{"formula": "ordered NbSi₀.₇₅Ge₀.₂₅Se", "sg": "I-42m, no. 121", "xc": "DFT (LDA)", "remark": "doubtful: it includes the strain energy of another functional's geometry", "formation energy [eV atom⁻¹]": -0.7}
{"formula": "SrAgPt₂Sn", "sg": "I-4m2, no. 119", "xc": "DFT-PBEsol", "formation energy [eV atom⁻¹]": -0.5}
{"formula": "MgW₄AlC₂", "sg": "P-6m2, no. 187", "xc": "MACE-MPA-0 (machine-learned potential)", "formation energy [eV atom⁻¹]": 0.1}
{"formula": "ordered Zn₀.₂Cd₀.₈S₀.₂Se₀.₂Te₀.₆", "sg": "Cm, no. 8", "xc": "DFT-HSE06", "formation energy [eV atom⁻¹]": -0.6}